Crystal & Symmetry & Case & Theory & net spin moment [μB/atom] \\
\hline
Ag$_{2}$CrS$_{2}$F & P$\bar{3}$m1 & collinear uudd ordering & M06-SX & 0.00 \\